Q: What does HSE06 on r2SCAN geometries give for an O atom (bonded to 2 Ga and 1 Zn; 3.52 Å from the defect) at an O vacancy holding one H (charge -1; as H on metal; the missing O was bonded to 1 In and 2 Zn; nearest metals Zn at 1.9 Å, In at 2.4 Å, Zn at 2.8 Å, Ga at 3.2 Å and Ga at 3.4 Å) in amorphous InGaZnO4 with a low mass density of 5.24 g cm⁻³ (remark: such values missed their lab check; a learned potential made the glass; metals trap two of the electrons, and in HSE06 such forms are almost never as stable as charge +1)?
A: The quadrupole coupling C_Q of ¹⁷O is 4.23 MHz.